fluorinated m-HfO₂(001) with 7.6 bridging F/nm², surface Hf atom (bonded to 4 O and 2 F, and to C of the adsorbate; 1.0 Å below the adsorbate-free surface's top heavy atom) beside intact adsorbed C2H4, surface concentration Γ = 0.95 nm⁻² | HSE06 ΔSCF on r²SCAN+rVV10 geometries (remark: its lab check passed, but had no case like this; one of several forms of this termination; the surface is metastable, as it has a lower form; less sure for a transition metal in a compound) | core-level Hf 4f7/2 binding-energy shift (relative to the substrate's own line): 0.17 eV